Calculated properties

compound  case  theory  remark  result
MoOCl4 + H2O2 → MoO(OOH)Cl3 + HCl (gas-phase protonolysis)  -  transition-state theory with Eckart tunneling on CCSD(T)//ωB97X-D3(BJ)  the same calculation in ωB97M-V missed its lab check on rates; its basis overbinds saddles with such heavy atoms, so the barrier is probably too low  log10 of the rate constant in cm³ molecule⁻¹ s⁻¹ (100 °C, high-pressure limit) -18.1; log10 of the rate constant in cm³ molecule⁻¹ s⁻¹ (200 °C, high-pressure limit) -17.3; log10 of the rate constant in cm³ molecule⁻¹ s⁻¹ (300 °C, high-pressure limit) -16.7; log10 of the rate constant in cm³ molecule⁻¹ s⁻¹ (400 °C, high-pressure limit) -16.2
rearranged F-bearing amorphous Al2O3 surface at an adsorbed HF coverage of 0.9 nm⁻²  1.11 nm² surface cell  rev-vdW-DF2//r2SCAN+rVV10  a rebuilt layer, which a real surface needn't reach; one patch of a glass that a learned potential made  shift of the vacuum level from the unmodified surface (against the potential deep in the slab) 0.03 eV